DFT results

pseudomorphic Au on Rh(100) | RPBE (remark: the same calculation in r2SCAN+rVV10 missed its lab check on wetting) | energy per atom to add monolayer 1 from the unstrained bulk metal (negative if it wets): -0.46 eV | energy per atom to add monolayer 2 from the unstrained bulk metal: 0.05 eV | energy per atom to add monolayer 3 from the unstrained bulk metal: 0.09 eV | change in surface energy from the first monolayer, against the bulk metal: -1.00 J/m² | binding energy per atom of the first monolayer against free atoms (positive if bound): 2.92 eV | energy per atom to bury the first monolayer under the substrate's top layer: 1.00 eV
O-terminated TiN(111) (1 ML of O on the sites of the next N layer, with H on one third of the O atoms), surface O atom (bonded to 3 Ti, and to Al of the adsorbate; 0.1 Å above the adsorbate-free surface's top heavy atom) beside intact adsorbed AlCl3, adsorbed at a surface density of 1.08 × 10¹⁴ per cm² | r2SCAN+rVV10 (remark: an idealized termination) | shortest bond length O-Ti: 2.12 Å | longest bond length O-Ti: 2.13 Å | bond length O-Al (to the adsorbate): 1.81 Å
CHCHCHCH on tetragonal MoSi2(112) with Si termination | optB88-vdW//rev-vdW-DF2 (remark: the same calculation in rev-vdW-DF2 missed its lab check) | formation energy (against CH4(g) and H2(g)): 4.11 eV
C2* → 2 C* on the Rh(111) surface | r2SCAN+rVV10//rev-vdW-DF2 (remark: the same calculation in rev-vdW-DF2 missed its lab check; the slab's lower magnetic state isn't used) | activation barrier from the adsorbed reactant: 0.97 eV
amorphous indium gallium zinc oxide with an atomic ratio of In:Ga:Zn = 2:2:1, O atom (bonded to 4 In; 2.64 Å from the defect) at interstitial H (charge +1; as a hydroxyl; nearest metals In at 2.3 Å, In at 2.6 Å, In at 2.7 Å, In at 2.7 Å and Ga at 3.0 Å) | HSE06 on r2SCAN geometries (remark: such values missed their lab check; a learned potential made the glass; includes a lasting rearrangement of the glass) | quadrupole coupling C_Q of ¹⁷O: -1.37 MHz
YAl2 [Fd-3m, no. 227], O_{i} | GGA-PBEsol (remark: not checked against measurements) | formation energy relative to that of O's most stable site (extreme Al-rich limit, where a native defect costs no energy): 0.00 eV | formation energy relative to that of O's most stable site (extreme Y-rich limit, where a native defect costs no energy): 0.00 eV | formation energy relative to that of O's most stable site (chemical potentials midway between their two extremes): 0.00 eV
gas-phase reaction TaH3 → TaH2 + H | a collision-limit estimate on ωB97M(2)//PBE0-D3(BJ) (remark: not checked against measurements; spin-orbit coupling is treated only roughly) | log10 of an upper bound on the high-pressure rate constant in s⁻¹ (200 °C): -18.2 | log10 of an upper bound on the high-pressure rate constant in s⁻¹ (300 °C): -12.2 | log10 of an upper bound on the high-pressure rate constant in s⁻¹ (400 °C): -7.9
mono-H-terminated Si(100)-(2×1) (one H bonded to each dimer atom), etch step (*Si)SiI3 + I(g) → *Si• + SiI4(g) (I• breaking the last Si-Si back bond; once the site has reacted with 2 HI), 1.18 nm² slab cell | r2SCAN+rVV10 (remark: its electronic state is in doubt; other bonds change too; without the halogen atom's spin-orbit coupling) | zero-point correction to the transition-state energy (relative to the separated reactants): -0.02 eV
otherwise hydrogen-covered silicon (001)-(2×1) surface, reaction Ge2H6(g) → GeH3* + GeH3* (dissociative adsorption; GeH3 goes to the Si atom and GeH3 to the Ge atom) at the two atoms of one dimer (bare Si and bare Ge), in-plane supercell area 2.36 nm² | r2SCAN+rVV10 (remark: other bonds change too; the product isn't quite the equation's) | zero-point correction to the reaction energy (from the separated reactants to the product): -0.02 eV
amorphous indium gallium zinc oxide with an atomic ratio of In:Ga:Zn = 2:1:1, O atom (bonded to 3 In and 1 Ga; to 2 In and 1 Ga without the defect; 3.37 Å from the defect) at an O vacancy holding one H (charge -1; as H on metal; the missing O was bonded to 1 In, 1 Ga and 1 Zn; nearest metals In at 2.2 Å, In at 2.6 Å, Ga at 3.3 Å, Zn at 3.6 Å and Ga at 3.8 Å) | LAK on r2SCAN geometries (remark: such values missed their lab check; a learned potential made the glass; it may ionize in a larger cell; metals trap two of the electrons, and in HSE06 such forms are almost never as stable as charge +1; includes a lasting rearrangement of the glass) | quadrupole coupling C_Q of ¹⁷O: -3.21 MHz
(101)-oriented α-cristobalite SiO2 with a single-silanol surface concentration of 4.9 × 10¹⁴ cm⁻², N atom (in C8H24N4Ta; bonded to 2 C and Ta; accepting an H bond from O; one of 4 alike) of the adsorbed product of the step O-H* + Ta(NMe2)5 → O-Ta(NMe2)4* + HNMe2, adsorbed at a surface density of 0.61 × 10¹⁴ per cm² | r2SCAN on r2SCAN+rVV10 geometries (remark: the product may have lower forms) | Bader charge of N (ground state): -1.28 e | Bader charge of N (with the core hole, counting its charge): -1.20 e | adsorbate's gain of Bader electrons with the core hole (which overstates the charge transfer): 0.12 | range of the initial-state N 1s shifts over the like atoms (highest less lowest): 0.40 eV
reaction (Cp)* → CHCHCHCHCH* on Si-terminated C49-TiSi2(021) (axes a < c < b) | optB88-vdW//rev-vdW-DF2 (remark: not checked against measurements) | reaction energy (each species adsorbed separately): -0.12 eV
the gas-phase dissociative electron attachment e⁻ + OsBr → Os + Br⁻ | B2GP-PLYP-D3(BJ)//ωB97X-D3(BJ) (remark: not checked against measurements; includes a large, rough spin-orbit shift) | thermochemical threshold energy at 0 K: -0.21 eV
bare W(110) versus amorphous Si3N4 with 4.3 NH2 and 4.3 NH per nm², initial uptake of MoOF4 after the inhibitor (dimethylamino)trimethylsilane (100 Pa; a layer with a one-molecule gap in each cell wherever it stays), precursor at 10 Pa | transition-state theory on r2SCAN+rVV10 (no better than guessing on published processes) (remark: this method missed its lab check on sticking probabilities; first steps on ideal surfaces, not a film's selectivity; one patch of a glass that a learned potential made; the slab has a lower form; this approach missed its lab check on selectivity; uptake on W(110) may be too high) | log10 of the uptake rate on W(110) over that on Si3N4 (250 °C): 0.0 | log10 of the uptake rate on W(110) over that on Si3N4 (400 °C): 0.0 | log10 of the uptake rate on W(110) over that on Si3N4 (550 °C): 0.1
C2H2 adsorbed on Al-terminated θ-CuAl2(001) precovered with 13.7 O per nm², 1.46 nm² cell | optB88-vdW//rev-vdW-DF2 (remark: the same calculation in rev-vdW-DF2 missed its lab check on clean surfaces; the surface itself rearranges; the layer rearranges into a lower form than its reference; an adsorbed state may be short-lived; the layer has a lower arrangement that the search missed; may include a further rebuilding of the surface) | adsorption energy (negative if bound): -1.41 eV | change in adsorption energy from the clean surface (positive if weaker): 0.84 eV
process e⁻ + AsH2(CF3) → AsH2⁻ + CF3 (DEA, gas phase) | r2SCAN-D4//ωB97X-D3(BJ) (remark: not checked against measurements) | thermochemical threshold energy at 0 K: 1.36 eV